First-principles data

SiB<sub>4</sub>O<sub>8</sub> (space group P4<sub>3</sub>22, #95)
functional: DFT-r2SCAN
formation energy: -2.6 eV/atom

KBaBi (space group Pnma, #62), (210) surface plane
functional: r2SCAN+rVV10
ionization energy: 3.2 eV

Li<sub>5</sub>Au<sub>5</sub>Sb (space group P3m1, #156), (11-20) surface plane
functional: r2SCAN+rVV10
surface energy: 0.8 J/m2

Mg3Sc4O8 (space group R-3m), wavelength: 633, thickness: 10
functional: r2SCAN, for the best-conducting or the mean polarisation
energy of the lowest plasmon for the best-conducting or the mean polarisation: 2.00 eV

Cu<sub>2</sub>SiTe<sub>3</sub> (space group Cc, #9), temperature: 600, bands: hse06, carriers: electrons, doping: 19
functional: strained cells' stresses (r2SCAN)
longitudinal modulus, as AMSET was given it: 96 GPa

ZnTiN2 (space group Pna21), (110) surface
functional: DFT-r2SCAN
remark: may be polar
surface energy: 1.8 J/m2

KGaAl<sub>2</sub>SnP<sub>4</sub> (space group R3m, #160)
functional: r2SCAN+rVV10
bulk modulus: 61 GPa

Be<sub>2</sub>SnSiP<sub>4</sub> (space group I-4, #82), temperature: 300, mass of: Sn, mass: 28.1
functional: Boltzmann equation in r2SCAN, with Sn's mass set to 28.1
mean lattice thermal conductivity at 300 K by the Boltzmann equation in r2SCAN, with one element's mass changed: 72.75 W/(m K)
lattice thermal conductivity in its best direction at 300 K by the Boltzmann equation in r2SCAN, with one element's mass changed: 75.73 W/(m K)
lattice thermal conductivity in its worst direction at 300 K by the Boltzmann equation in r2SCAN, with one element's mass changed: 66.81 W/(m K)
ratio of the best direction's lattice thermal conductivity to the worst's at 300 K by the Boltzmann equation in r2SCAN, with one element's mass changed: 1.13
mean lattice thermal conductivity with one isotope of each element at 300 K by the Boltzmann equation in r2SCAN, with one element's mass changed: 74.33 W/(m K)
mean width of the phonons, as a share of their frequency, at 300 K by the Boltzmann equation in r2SCAN, with one element's mass changed: 0.30 %

CoPtO<sub>3</sub> (space group R-3, #148)
functional: DFT-r2SCAN
net magnetic moment: 0.0 μB/atom

AlB<sub>2</sub> (space group Immm, #71)
functional: DFT-r2SCAN
density: 2.94 g/cm³
energy above competing phases: 108 meV/atom
cohesive energy: 5.27 eV/atom
states at Fermi level: 0.17 per eV per atom
measured: AlB2 (P6/mmm): density = 3.172 g/cm³

InSiSe3 (space group P-31m)
functional: r2SCAN+rVV10
lattice thermal conductivity along a at 300 K by the Boltzmann equation in r2SCAN: 4.26 W/(m K)
lattice thermal conductivity along b at 300 K by the Boltzmann equation in r2SCAN: 4.26 W/(m K)
lattice thermal conductivity along c at 300 K by the Boltzmann equation in r2SCAN: 1.54 W/(m K)
free path beyond which half of the heat is carried at 300 K by the Boltzmann equation in r2SCAN: 53.2 nm
mean lattice thermal conductivity with one isotope of each element at 300 K by the Boltzmann equation in r2SCAN: 3.39 W/(m K)
share of the heat-carrying phonons' scattering that is by four-phonon collisions at 300 K by the Boltzmann equation in r2SCAN: 5.3 %

antifluorite Li<sub>2</sub>O
functional: r2SCAN, averaged at 300 K, over all directions
mean hole mass: 2.19 mₑ

RuB2 (space group Pmmn)
functional: DFT-r2SCAN
net magnetic moment: 0.0 μB/atom

K<sub>2</sub>TeS<sub>2</sub> (space group Cmc2<sub>1</sub>, #36)
functional: r2SCAN+rVV10
volume: 29 Å³/atom

Ti<sub>3</sub>GeO<sub>8</sub> (space group P-4m2, #115)
functional: r2SCAN+U
density: 4.23 g/cm³
energy above competing phases: 32 meV/atom

Al<sub>4</sub>GeSiTe<sub>2</sub> (space group P3m1, #156)
functional: r2SCAN+rVV10
formation energy: -0.2 eV/atom

ordered BeTe<sub>0.75</sub>Se<sub>0.25</sub> (space group P-43m, #215), temperature: 300, mass of: Se, mass: 127.6
functional: Boltzmann equation in r2SCAN, with Se's mass set to 127.6
share of the lattice thermal conductivity that is tunnelling between modes at 300 K by the Boltzmann equation in r2SCAN, with one element's mass changed: 0.82 %
share of the heat-carrying phonons' scattering that is by four-phonon collisions at 300 K by the Boltzmann equation in r2SCAN, with one element's mass changed: 6.3 %
free path beyond which half of the heat is carried at 300 K by the Boltzmann equation in r2SCAN, with one element's mass changed: 109.8 nm
lattice thermal conductivity along a at 300 K by the Boltzmann equation in r2SCAN, with one element's mass changed: 49.06 W/(m K)
lattice thermal conductivity along b at 300 K by the Boltzmann equation in r2SCAN, with one element's mass changed: 49.06 W/(m K)
lattice thermal conductivity along c at 300 K by the Boltzmann equation in r2SCAN, with one element's mass changed: 49.06 W/(m K)

Sc<sub>3</sub>Zr<sub>2</sub>N<sub>5</sub> (space group C2/m, #12)
functional: DFT-r2SCAN
density: 5.53 g/cm³
energy above competing phases: 4 meV/atom
cohesive energy: 6.86 eV/atom
states at Fermi level: 0.21 per eV per atom

NaAlGe<sub>2</sub>Si (space group P3m1, #156)
functional: r2SCAN+rVV10
density: 3.50 g/cm³
cohesive energy: 3.57 eV/atom
states at Fermi level: 0.22 per eV per atom

MgMnF<sub>6</sub> (space group R-3, #148)
functional: r2SCAN+U
bulk modulus: 32 GPa

SrNd<sub>2</sub>B<sub>15</sub>H<sub>2</sub> (space group P4/mmm, #123)
functional: r2SCAN, for the best-conducting or the mean polarisation
energy of the lowest plasmon for the best-conducting or the mean polarisation: 1.77 eV

Ta<sub>6</sub>V<sub>3</sub>O<sub>11</sub> (space group P-3m1, #164), double counting: following, bands: r2scan, kelvin: 600, wavelength: 633
functional: r2SCAN+DMFT at 600 K with no U on the anions, paramagnetic, at long wavelengths
long-wave refractive index by DMFT: 3.06

TiV<sub>2</sub>O<sub>6</sub> (space group Pmn2<sub>1</sub>, #31)
functional: r2SCAN+U
lowest optical vibration at Γ: 145 cm⁻¹

CuBe<sub>3</sub>AlTe<sub>5</sub> (space group P1, #1), (-122) surface plane
functional: r2SCAN+rVV10
surface energy: 0.6 J/m2